SnZnO₂ (Pmma) by DFT (LDA) (remark: doubtful: it includes the strain energy of another functional's geometry) → formation enthalpy -1.22 eV/atom
LiHgB₂C₂ (P3̄m1) by rVV10 → formation enthalpy -0.03 eV/atom
Ta₂WCo₉ (R3m) by PET-OMat-S (machine-learned potential) → formation enthalpy -0.20 eV/atom
TiSi₂C₃ (Imm2) by r2SCAN+rVV10 (remark: doubtful: it includes the strain energy of another functional's geometry) → formation enthalpy 0.20 eV/atom